{"compound": "Ca2Pd3Ga4Sn", "space_group": "P-4m2", "method": "r2SCAN", "average QTAIM atomic volume of Ca [Å³]": 14.3, "average QTAIM atomic volume of Pd [Å³]": 23.9, "average QTAIM atomic volume of Ga [Å³]": 18.2, "average QTAIM atomic volume of Sn [Å³]": 24.1}
{"compound": "Na6MoBr12", "space_group": "R-3", "method": "r²SCAN+rVV10", "electron effective mass in the ab plane [m_e]": 11, "electron effective mass along c [m_e]": 10}